Simulation summary

| crystal | system | theory | remark | barrier height referenced to the adsorbed state [eV] |
|---|---|---|---|---|
| α-cristobalite SiO2(101) with 4.9 single silanols per nm² | reaction O-Zr(NEtMe)3* + O3 → O-Zr(NEtMe)2(NMeCHMe-OOOH)* (oxidant's insertion; following O-H* + Zr(NEtMe)4 → O-Zr(NEtMe)3* + HNEtMe; the grafted Zr is bonded to one O and one OH of the surface), 1.63 nm² cell | HSE06-D3(BJ)//r2SCAN+rVV10 | not checked against measurements; a higher saddle may lie on the way; a spin crossing wasn't calculated; an electron probably moves on adsorption; its electronic state is in doubt; one determinant describes ozone poorly; the surface has already gained unpaired spins | 0.46 |